Computed values

r2SCAN run on AlGa₃P₄ in P4̄3m, Na_{Ga}, atomically ordered alloy finished: Bader charge of the Na atom (defect charge +1) = 0.79 e, Bader charge of the Na atom (defect charge 0) = 0.79 e, Bader charge of the Na atom (defect charge -2) = 0.78 e